{"formula": "Cs₄AuCuAs₂", "sg": "C2/m, #12", "xc": "GW (G0W0 from r2SCAN)", "computed lowest direct bandgap [eV]": 1.801}
{"formula": "Sc₂HfN₃", "sg": "P3̄m1, #164", "xc": "PET-OMat-S (machine-learned potential)", "remark": "without LO-TO splitting", "ω_max(Γ) [cm^-1]": 546}
{"formula": "CdHg₃Zn₄Te₈", "sg": "P3m1, #156", "xc": "GGA-PBEsol", "average volume per atom [Å3/atom]": 31}
{"formula": "AuGeAs2", "sg": "C2/m", "case": "at 20 GPa", "xc": "HISS+SOC", "electronic density of states near the Fermi level (within about 0.2 eV) [states/eV per atom]": 0.257}
{"formula": "Li₂AgSbS₄", "sg": "I4̄2m, #121", "xc": "GGA-PBEsol", "Voigt–Reuss–Hill shear modulus [GPa]": 13.07, "aggregate Young's modulus Y (VRH) [GPa]": 35.23, "elastic stiffness coefficient c11 [GPa]": 53.54, "elastic stiffness coefficient c12 [GPa]": 39.66, "elastic stiffness coefficient c13 [GPa]": 31.79}
{"formula": "ZrTiGe₂O₈", "sg": "Immm, #71", "case": "under an applied pressure of 5 GPa", "xc": "r²SCAN", "remark": "without LO-TO splitting", "ω_max(Γ) [cm^-1]": 858}
{"formula": "MgSn5", "sg": "P-62m", "case": "+2.25% uniaxial strain along [0001]", "xc": "r²SCAN", "remark": "doubtful", "E(ε) − E(0) [meV atom⁻¹]": 2.603}
{"formula": "LiNa₂CuO₂", "sg": "I4/mmm, #139", "xc": "PET-MAD-S 1.6+D3(BJ) (machine-learned potential)", "average volume per atom [Å3/atom]": 13}